Within PBEsol, rhombohedral Al4C3 (space group R-3m) (+4.5% biaxial strain in the (0001) plane) is found to have a hole mass (harmonic mean over directions) of 0.635 m_e.